Simulation summary

Nb3MnSi2Sn2 [P-6m2], on the lattice of Nb3TiSi2Sn2 by r2SCAN meta-GGA => mean distance to the nearest neighbour 2.570 Å, mean distance from the Mn site to its 3 nearest neighbours 2.374 Å
Cs3In3P2 [R-3m], on the lattice of Cs3Ag3P2 by r2SCAN meta-GGA => mean distance to the nearest neighbour 3.011 Å, mean distance from the In site to its 2 nearest neighbours 2.746 Å
MnIrZn<sub>4</sub> [C2/m], +1.5% [100] uniaxial strain, lateral dimensions fixed by r2SCAN meta-GGA => mean distance to the nearest neighbour 2.510 Å, shortest distance from Mn to its first shell of neighbours 2.683 Å, longest distance from Mn to its first shell of neighbours 2.814 Å
NaLuO<sub>2</sub> [I4<sub>1</sub>/amd], at the lattice parameters of NaTbO<sub>2</sub> by DFT (PBEsol) => mean distance to the nearest neighbour 2.265 Å, mean distance from the Lu site to its 6 nearest neighbours 2.299 Å
MgHgPt<sub>3</sub>Si [R3m], at the lattice parameters of MgZnPt<sub>3</sub>Si by r2SCAN meta-GGA => mean distance to the nearest neighbour 2.520 Å, mean distance from the Hg site to its 16 nearest neighbours 3.046 Å
In2GaSe2S [P3m1], +3.6% shear strain between [1-100] and [0001] by r²SCAN+D3(BJ) => mean distance to the nearest neighbour 2.541 Å, shortest distance from Ga to its first shell of neighbours 2.494 Å, longest distance from Ga to its first shell of neighbours 2.617 Å
1T-VTe2 [P-3m1], +1% uniaxial strain along [0001], other dimensions held by rev-vdW-DF2 => mean distance to the nearest neighbour 2.697 Å, shortest distance from Te to its first shell of neighbours 2.697 Å, longest distance from Te to its first shell of neighbours 2.697 Å
La4Li4SiGe3 [C2], on the lattice of La4Zn4SiGe3 by DFT (PBEsol) => mean distance to the nearest neighbour 2.677 Å, mean distance from the Li site to its 3 nearest neighbours 2.458 Å
CuCr<sub>4</sub>AlSe<sub>8</sub> [F-43m], +2% [110] uniaxial strain, lateral dimensions fixed by DFT (PBEsol) => mean distance to the nearest neighbour 2.438 Å, shortest distance from Al to its first shell of neighbours 2.426 Å, longest distance from Al to its first shell of neighbours 2.438 Å
Y<sub>2</sub>CoAgO<sub>6</sub> [R-3], at the lattice parameters of Y<sub>2</sub>CoCuO<sub>6</sub> by r2SCAN meta-GGA => mean distance to the nearest neighbour 1.925 Å, mean distance from the Ag site to its 6 nearest neighbours 2.075 Å
Mg<sub>2</sub>LaSmCu<sub>4</sub> [P-6m2], +1% [0001] uniaxial strain, lateral dimensions fixed by DFT (PBEsol) => mean distance to the nearest neighbour 2.763 Å, shortest distance from Sm to its first shell of neighbours 2.842 Å, longest distance from Sm to its first shell of neighbours 3.377 Å
ZrTa<sub>3</sub>C<sub>4</sub> [C2/m], +1.6% [100] uniaxial strain, lateral dimensions fixed by r2SCAN meta-GGA => mean distance to the nearest neighbour 2.243 Å, shortest distance from Zr to its first shell of neighbours 2.311 Å, longest distance from Zr to its first shell of neighbours 2.324 Å